DFT results

HSE06 gives a Si vacancy near the interface of SiO₂ on the polar faces of 4H-SiC (model 3) (0.6 Å into the 4H-SiC from interface 1, the Si face, (0001), of 4H-SiC against SiO2, at a site bonded to 3 C + 1 O) (remark: one site in one model; the defect moves or rebonds away from this site; its rebonding leaves an atom further out short of a bond; a broken-symmetry spin state; this method missed its lab check) a Fermi contact term of the C1̄3 hyperfine interaction on the highest-spin-density atom, charge state +1 of 401.1 MHz.